First-principles data

compound & case & method & remark & result \\
\hline
amorphous SiO2 surface with 4.1 OH groups per nm² & band of the O-H stretch of weakly hydrogen-bonded OH bonded to Si (2 modes per cell) at the reacting site before the step O-H* + O-HfCl3* → (O)2HfCl2* + HCl (earlier: HfCl4 binds at O-H and loses Cl as HCl), A_cell = 1.5 nm² & PBEsol & one small patch, and a learned potential made the glass & mean internuclear distance r of the bonds taking part in the stretch 0.981 Å \\
clean Si(001)-2×1 & band of the symmetric Si-H stretch of SiH3 bonded to Sn (one mode per cell) at the reacting site after the step SiH4(g) → SiH3* + H* (at the two atoms of one dimer (bare Si and bare Sn)), 2.4 nm² cell & PBEsol & the product may have lower forms & mean internuclear distance r of the bonds taking part in the stretch 1.499 Å \\
H-terminated Ge(100)-(2×1) (one H per dimer atom) & band of the antisymmetric Hf-N stretch of N bonded to two C and Hf (mixed with the rock of CH3 bonded to N; one mode per cell) at the reacting site after the step Ge-H* + Hf(NEtMe)4 → Ge-Hf(NEtMe)3* + HNEtMe, A_cell = 1.3 nm² & rev-vdW-DF2 & the product may have lower forms & mean internuclear distance r of the bonds taking part in the stretch 2.015 Å \\
hydroxylated monoclinic HfO2(-111), with 2.3 terminal OH and 2.3 bridging OH per nm² & band of the antisymmetric C-F stretch of CF bonded to C and two F (mixed with the skeletal bend at C bonded to C and three F; the higher in wavenumber of 2 such; one mode per cell) at the reacting site after the step OH* + CF3COOH → O2CCF3* + H2O, 1.3 nm² cell & PBEsol & the product may have lower forms & mean internuclear distance r of the bonds taking part in the stretch 1.335 Å \\
4H-SiC(0001) surface with each topmost Si atom terminated by one H & band of the Hf-Cl stretch of Cl bonded to Hf (mixed with the motion of the slab's own bonds; 2 modes per cell) at the reacting site after the step Si-H* + HfCl4 → Si-HfCl3* + HCl, A_cell = 1.0 nm² & PBEsol & the product may have lower forms & mean internuclear distance r of the bonds taking part in the stretch 2.313 Å \\
β-Si3N4(0001) with 6.0 NH2 and 6.0 NH per nm² & band of the symmetric N-H stretch of weakly hydrogen-bonded NH2 bonded to Si (2 modes per cell) at the reacting site before the step N-H* + SiH3(NiPr2) → N-SiH3* + HNiPr2, 1.5 nm² cell & r²SCAN+rVV10 & - & mean internuclear distance r of the bonds taking part in the stretch 1.011 Å; longitudinal Cartesian force constant between the bonded atoms 41.9 eV/Å²; hydrogen-bonding distance r(H···N) 2.24 Å \\
clean Si0.25Ge0.75(001)-2×1 & band of the antisymmetric Si-H stretch of SiH3 bonded to Si (one mode per cell) at the reacting site after the step Si2H6(g) → Si2H5* + H* (at the two atoms of one dimer (bare Si and bare Si)), A_cell = 2.5 nm² & PBEsol & the product may have lower forms & mean internuclear distance r of the bonds taking part in the stretch 1.500 Å \\
AlN(10-10), with one NH2 on each top Al and one H on each top N & band of the symmetric C-H stretch of CH3 bonded to N (5 modes per cell) at the reacting site after the step N-H* + Hf(NMe2)4 → N-Hf(NMe2)3* + HNMe2, 0.9 nm² cell & rev-vdW-DF2 & the product may have lower forms & mean internuclear distance r of the bonds taking part in the stretch 1.114 Å \\
pristine Cu(111) slab & band of the antisymmetric Hf-Cl stretch of Cl bonded to Hf (2 modes per cell) at the reacting site after the step HfCl4 → HfCl3* + Cl*, A_cell = 0.9 nm² & r²SCAN+rVV10 & the product may have lower forms & mean internuclear distance r of the bonds taking part in the stretch 2.327 Å; longitudinal Cartesian force constant between the bonded atoms 13.5 eV/Å² \\
hydroxylated MgO(111), with 13.1 bridging OH per nm² & band of the O-H stretch of OH bonded to three Mg (4 modes per cell) at the reacting site before the step O-H* + SiMe3(NMe2) → O-SiMe3* + HNMe2, A_cell = 0.9 nm² & PBEsol & - & mean internuclear distance r of the bonds taking part in the stretch 0.963 Å \\
GaN(10-10) slab with a single H adsorbed on every top-layer N and a single NH2 on every top-layer Ga & band of the symmetric N-H stretch of weakly hydrogen-bonded NH2 bonded to Ga (6 modes per cell), A_cell = 1.0 nm² & PBEsol & - & mean internuclear distance r of the bonds taking part in the stretch 1.032 Å \\
amorphous Al2O3 surface with 7.2 OH groups per nm² & band of the symmetric Si-C stretch of CH3 bonded to Si (mixed with the motion of the slab's own bonds; rock of CH3 bonded to Si; one mode per cell) at the reacting site after the step O-H* + SiMe3(NMe2) → O-SiMe3* + HNMe2, A_cell = 1.1 nm² & r²SCAN+rVV10 & one small patch, and a learned potential made the glass; the product may have lower forms & mean internuclear distance r of the bonds taking part in the stretch 1.873 Å; longitudinal Cartesian force constant between the bonded atoms 14.4 eV/Å²; share of the assigned vibration in the band 40 % \\